DFT results

formula, symmetry, system, functional, remark, result
Sr₂ZnPAs, Cmc2₁, -, PET-OMat-S (machine-learned potential), without LO-TO splitting, maximum zone-center phonon frequency (no LO-TO splitting) 248 cm⁻¹
Li₅NBr₂, Immm, -, DFT (PBEsol), -, formation energy from the elements -1.1 eV per atom
Cd₂SeTe, Pmc2₁, "(1 1 0) surface, 11.5 Å thick film", DFT (PBEsol), -, electron affinity χ 4.3 eV
Ca₂Zn₃Ge, Pmc2₁, "(1 1 0) surface, 7.6 Å thick film", DFT (LDA), doubtful: it includes the strain energy of another functional's geometry, surface energy σ 1.6 J/m²
In₇As₆Sb, P1, "neutral indium vacancy defect (site 1 of 7), 28-atom simulation cell", DFT (r2SCAN), -, average nearest-neighbor outward relaxation at the defect site -0.396 Å; maximum displacement of a host atom from its unrelaxed position 0.783 Å
MgNi2Al, P4/mmm, "(110) surface, 4.1 Å film", DFT (r2SCAN), -, electron work function 4.2 eV
Ga2PAs, R-3m, "(0001) surface, 13.0 Å film", r2SCAN+rVV10, doubtful: it includes the strain energy of another functional's geometry, surface energy σ 1.6 J/m²
SrYCuS₃, Cmcm, "neutral copper vacancy defect, 36-atom simulation cell", hybrid DFT (HSE06), -, calculated widest band gap in the vicinity of the Fermi level 2.285 eV; calculated energy of the lowest unoccupied state relative to the highest occupied state 0.000 eV
VPd₂Cu, P4/mmm, "(1 1 0) surface, 3.8 Å thick film", DFT (LDA), -, calculated energy gap 0.0 eV
Hf2VZn, P4/mmm, "neutral Zn-on-V antisite, 32-atom cell", PBEsol+DMFT, -, largest paramagnetic-state d-shell local moment at long times 1.647 μ_B; instantaneous d-shell moment (maximum over sites) 2.390 μ_B
Pd₃PtCu₄, Im-3m, -, RPA@r2SCAN, -, formation energy from the elements -0.2 eV per atom
ZrTi₃N₄, Pmmm, "substitutional bismuth impurity at the titanium site (site 1 of 2), substituted fraction x = 1/12", DFT (r2SCAN), -, unit-cell edge length a 3.110 Å; cell length b 4.418 Å; cell parameter along the c axis 6.225 Å; average distance from the impurity site to the 6 nearest atoms 2.348 Å; change in average atomic volume 4.394 %
SrTeSe, Cc, -, DFT (LDA), doubtful: it includes the strain energy of another functional's geometry, mixing energy relative to SrSe₂ and SrTe₂ in the C2/c structure 18.30 meV atom⁻¹
LaAuZn₂In, I-4m2, "(1 0 0) surface, 6.5 Å thick film", DFT (PBEsol), -, electron work function 3.7 eV
Pt₂CuGa, P4/mmm, "neutral copper-on-platinum antisite, 32-atom simulation cell", DFT (PBEsol), -, DOS within ~0.4 eV of EF 0.214 states/eV per atom
Pb3O4, P42/mbc, "Cr substituting for Pb (6-fold site), 1 in 12", DFT (r2SCAN), -, energy of substitution -2.9 eV
BaFe₂Si₂, I4/mmm, -, hybrid DFT (HSE06), -, DOS within ~0.2 eV of EF 0.418 states/eV per atom
Sb6S4Te5, C2/m, "sheet, 1 layer", r2SCAN+D3(BJ), -, ionisation energy 5.5 eV
NaIrS2, P-3m1, "(10-10) surface, 12.6 Å film", hybrid DFT (HSE06), -, electron affinity χ 3.9 eV
NbW₃S₃Se₅, Pm, "neutral niobium self-interstitial, 24-atom cell, chemical potentials of the pure elements", rVV10, "doubtful: the cells may differ in a second way, such as a distortion that only some of them made, so their differences needn't come from the stated change", formation enthalpy 1.3 eV
Fe₄PtNi, Pmmm, -, hybrid DFT (HSE06), -, DOS within ~0.2 eV of EF 0.398 states/eV per atom; spin polarisation near the Fermi level -48.56 %; max. atomic spin moment ms 3.220 μ_B
BaAgSbSe3, P21/m, "(010) surface, 8.5 Å film", DFT (PBEsol), -, ⟨dNN⟩ 2.684 Å; slab thickness d between the centres of the outermost atoms 7.236 Å; shortest interatomic distance 2.534 Å
MgHg₄Te₅, R3m, "(0 1 0) surface, 6.9 Å thick film", AM05, doubtful: the cell's symmetry or starting geometry may have kept it from a lower structure, electron affinity χ 3.7 eV
K₃Na₂I₅, Immm, "substitutional tellurium impurity at the iodine site (next to 4 K and 2 Na), substituted fraction x = 1/15", GW (G0W0@r2SCAN), -, calculated energy of the lowest unoccupied state relative to the highest occupied state 2.611 eV